Simulation summary

Au1 Pb3 (I-42m, no. 121) / r2SCAN meta-GGA / magnetization M: 0.00 μ_B/atom
ditantalum silicide (Pnma, no. 62) / GGA-PBE / magnetization M: 0.00 μ_B/atom
CsF3 (Pnnm) / r2SCAN meta-GGA / magnetization M: 0.00 μ_B/atom
V3Mn3BeSi2 (P-62m) / r2SCAN meta-GGA / magnetization M: 0.00 μ_B/atom
C2 Mg1 N2 Pt1 (Immm, no. 71) / r2SCAN meta-GGA / magnetization M: 0.00 μ_B/atom
beryllium molybdate (P3_121, no. 152) / r2SCAN meta-GGA / magnetization M: 0.00 μ_B/atom
Al1 C4 Ti3 (Immm, no. 71) / r2SCAN meta-GGA / magnetization M: 0.00 μ_B/atom
silver copper selenide (C2/m, no. 12) / r2SCAN meta-GGA / magnetization M: 0.00 μ_B/atom